Crystal; Space group; Functional; Remark; Formation energy [eV/atom]
Sr4Po3S; #221; SG4; doubtful: it includes the strain energy of another functional's geometry; -1.47
Ge3Si2C; P3m1; r2SCAN meta-GGA; doubtful: it includes the strain energy of another functional's geometry; 0.40
ordered BaSb0.75As0.25; #1; PET-OMat-S (machine-learned potential); -; -0.93
SbAs3Se8; #8; PET-MAD-S 1.6+D3(BJ) (machine-learned potential); -; -0.11
Pt4BiSb3As4; #146; DFT (PBEsol); -; -0.46
GaAlB2P4; #8; BEEF-vdW; doubtful: it includes the strain energy of another functional's geometry; -0.29
Ta4VRe6Si; #38; PET-MAD-S 1.6 (machine-learned potential); -; -0.38
Ca4NiS6; #167; r2SCAN meta-GGA; -; -1.72
Ir2Cu2SO5; #8; SevenNet-l3i5 (machine-learned potential); doubtful: it relaxed to a cell whose proportions differ from the given one's by over 8%; -0.49
Ta3V8Au; P3m1; HSE06 hybrid DFT; -; -0.08
PdCoSb4; #14; DFT-LDA; doubtful: it includes the strain energy of another functional's geometry; -0.17
Ti5Re2Mo; #25; HSE06 hybrid DFT; -; -0.21